First-principles data

the mean of r2SCAN and BEEF-vdW predicts that oxygen on +1%-strained Tc_ML/Ir(111) has an O chemisorption energy at 1/4 ML of -3.81 eV and an energy to exchange the top two layers with adsorbed oxygen of 0.44 eV/atom.

the mean of r2SCAN and BEEF-vdW predicts that oxygen on +3%-strained Rh_ML/Ir(111) has an O chemisorption energy at 1/4 ML of -2.11 eV, a ΔΦ at 1/4 ML of 0.33 eV and an energy to exchange the top two layers with adsorbed oxygen of 0.19 eV/atom.